At the RPBE//r²SCAN+rVV10 level, the reaction C2H6ClSi* → CH3* + CH3ClSi* at a full inhibitor layer of dichlorodimethylsilane (bound by SiMe2Cl2 → SiC2H6Cl* + Cl*; 1.7 per nm²) on pristine TiN(100) (1.78 nm² surface unit cell) (remark: r2SCAN+rVV10 missed its lab check on layers' densities and losses) shows an Ea of 2.02 eV.
At the optB88-vdW//r²SCAN+rVV10 level, the reaction C5H9O2* + H2O → tBuCOOH + OH* at a full inhibitor layer of pivalic acid (bound by tBuCOOH + OH* → C5H9O2* + H2O; 3.3 per nm²) on a-HfO2 slab with 6.7 surface OH per nm² (1.19 nm² surface unit cell) (remark: r2SCAN+rVV10 missed its lab check on layers' densities and losses; a higher saddle may lie on the way; includes a rearrangement of the surface; one patch of a glass that a learned potential made) shows an ETS − EIS, with the adsorbed state as initial state (IS) of 1.08 eV.
At the rev-vdW-DF2//r²SCAN+rVV10 level, MoO2Cl2 adsorbed on a full inhibitor layer of butanethiol (bound by BuSH → C4H9S* + ½ H2; 5.7 per nm²) on Ru(0001), with a quarter layer of O in hcp hollows (2×2) (1.76 nm² cell) (remark: not checked against measurements) shows a ΔE_ads for the molecularly adsorbed state (negative = stable) of -0.50 eV.
At the transition-state theory on ωB97M-V//r²SCAN+rVV10 level, H2 adsorbed on methylated amorphous SiO2 (a model of SiOCH), with 2.8 Si-CH3 and 1.4 OH per nm², carrying the product of O-H* + Ru(EtCp)(NC4H4) → O-Ru(EtCp)* + pyrrole (10 Pa gas pressure, 1.45 nm² cell) (remark: not checked against measurements; one patch of a glass that a learned potential made; the reference surface relaxed to a lower form; the slab may have a lower form) shows a common logarithm of the fraction of sites occupied by the intact molecule at equilibrium at 250 °C, disregarding reactions of -5.3.